When indium-doped HfO2 in the polar Pca2_1 phase, In on 6.25% of cation sites with compensating V_O on 1.56% of O sites (stress-free, one quasi-random Hf30In2O63 cell, uniform polarization reversal with the polar and spacer layers swapping roles) is calculated with r²SCAN+rVV10, the mean travel of the anions relative to the cations is 0.545 Å and the effective charge of an anion over its travel is -1.94 e.

We ran r²SCAN+rVV10 on gallium- and scandium-doped Pca2_1 Hf0.5Zr0.5O2 with the two dopants on 6.25% and 6.25% of the cation sites respectively and 3.12% of the O sites vacant for charge compensation (stress-free, one quasi-random Hf14Zr14Ga2Sc2O62 cell, uniform polarization reversal with oxygen crossing the cation planes, through Pbcm) (remark: a more distorted form of the stress-free polar phase is lower; includes an atom's hop to another site) and found that its mean travel of the anions relative to the cations is 0.785 Å and its effective charge of an anion over its travel is -2.02 e.

We ran r²SCAN+rVV10 on Si-doped polar orthorhombic ZrO2 (Pca2₁) with Si on 6.25% of cation sites ((001) film at -2% biaxial strain, one quasi-random Zr30Si2O64 cell, uniform polarization reversal with the polar and spacer layers swapping roles) and found that its mean travel of the anions relative to the cations is 0.410 Å and its effective charge of an anion over its travel is -2.03 e.

When barium-doped HfO2 in the polar Pca2_1 phase, Ba on 3.12% of cation sites with compensating V_O on 1.56% of O sites ((001) film at 0% biaxial strain, one quasi-random Hf31BaO63 cell, uniform polarization reversal with the polar and spacer layers swapping roles) is calculated with r²SCAN+rVV10, the mean travel of the anions relative to the cations is 0.537 Å and the effective charge of an anion over its travel is -1.95 e.

When polar orthorhombic (Pca21) HfO2 with Co on 6.25% of the cation sites and compensating vacancies on 3.12% of the O sites (stress-free, one quasi-random Hf30Co2O62 cell, uniform polarization reversal with oxygen crossing the cation planes, through Pbcm) is calculated with r²SCAN+rVV10, the mean travel of the anions relative to the cations is 0.700 Å and the effective charge of an anion over its travel is -2.00 e.

We ran r²SCAN+rVV10 on polar orthorhombic (Pca21) ZrO2 with Ba on 3.12% of the cation sites and compensating vacancies on 1.56% of the O sites ((001) film at -3% biaxial strain, one quasi-random Zr31BaO63 cell, uniform polarization reversal with the polar and spacer layers swapping roles) and found that its mean travel of the anions relative to the cations is 0.593 Å and its effective charge of an anion over its travel is -2.07 e.

When polar orthorhombic (Pca21) HfO2 with Sc on 12.5% of the cation sites and F on 6.25% of the anion sites (stress-free, one quasi-random Hf28Sc4O60F4 cell, uniform polarization reversal with the polar and spacer layers swapping roles) is calculated with r²SCAN+rVV10, the mean travel of the anions relative to the cations is 0.553 Å and the effective charge of an anion over its travel is -1.88 e.

When Ce-doped polar orthorhombic ZrO2 (Pca2₁) with Ce on 6.25% of cation sites ((001) film at -2% biaxial strain, one quasi-random Zr30Ce2O64 cell, uniform polarization reversal through the tetragonal structure) is calculated with r²SCAN+rVV10, the mean travel of the anions relative to the cations is 0.587 Å and the effective charge of an anion over its travel is -2.04 e.

When polar o-ZrO2 (Pca21) with 12.5% Y on the cation sublattice in adjacent-site clusters and 3.12% compensating vacancies on the O sublattice (stress-free, Zr28Y4O62 cell, uniform polarization reversal with oxygen crossing the cation planes, through Pbcm) is calculated with r²SCAN+rVV10 (remark: the polar phase is strongly distorted), the mean travel of the anions relative to the cations is 0.826 Å and the effective charge of an anion over its travel is -1.98 e.

When polar orthorhombic (Pca21) HfO2 with Al on 3.12% of the cation sites, Gd on 3.12% of the cation sites and compensating vacancies on 1.56% of the O sites (stress-free, one quasi-random Hf30AlGdO63 cell, uniform polarization reversal through the tetragonal structure) is calculated with r²SCAN+rVV10 (remark: the tetragonal structure is distorted), the mean travel of the anions relative to the cations is 0.522 Å and the effective charge of an anion over its travel is -1.94 e.

We ran r²SCAN+rVV10 on polar orthorhombic (Pca21) Hf0.5Zr0.5O2 with Ga on 6.25% of the cation sites and compensating vacancies on 1.56% of the O sites ((111) film at 0% biaxial strain, one quasi-random Hf15Zr15Ga2O63 cell, uniform polarization reversal with the polar and spacer layers swapping roles) and found that its mean travel of the anions relative to the cations is 0.485 Å and its effective charge of an anion over its travel is -1.95 e.

We ran r²SCAN+rVV10 on polar orthorhombic (Pca21) ZrO2 with Al on 3.12% of the cation sites, Sc on 3.12% of the cation sites and compensating vacancies on 1.56% of the O sites (stress-free, one quasi-random Zr30AlScO63 cell, uniform polarization reversal through the tetragonal structure) and found that its mean travel of the anions relative to the cations is 0.503 Å and its effective charge of an anion over its travel is -1.98 e.

When Mg and Ti co-doped wurtzite GaN (25% and 25% of cation sites, respectively) (stress-free, one quasi-random Ga24Mg12Ti12N48 cell, uniform polarization reversal through the layered hexagonal structure) is calculated with r²SCAN+rVV10, the mean travel of the anions relative to the cations is 1.179 Å and the effective charge of an anion over its travel is -3.00 e.

When yttrium- and scandium-doped Pca2_1 ZrO2 with the two dopants on 3.12% and 3.12% of the cation sites respectively and 1.56% of the O sites vacant for charge compensation (stress-free, one quasi-random Zr30YScO63 cell, uniform polarization reversal through the tetragonal structure) is calculated with r²SCAN+rVV10, the mean travel of the anions relative to the cations is 0.540 Å and the effective charge of an anion over its travel is -1.97 e.

When polar orthorhombic (Pca21) Hf0.5Zr0.5O2 with uncompensated vacancies on 1.56% of the O sites (stress-free, one quasi-random Hf16Zr16O63 cell, uniform polarization reversal through the tetragonal structure) is calculated with r²SCAN+rVV10, the mean travel of the anions relative to the cations is 0.592 Å and the effective charge of an anion over its travel is -1.96 e.

When wurtzite AlN with Ca on 8.33% of the cation sites and V on 4.17% of the cation sites (stress-free, one quasi-random Al42Ca4V2N48 cell, uniform polarization reversal through the layered hexagonal structure) is calculated with r²SCAN+rVV10, the mean travel of the anions relative to the cations is 1.156 Å and the effective charge of an anion over its travel is -2.98 e.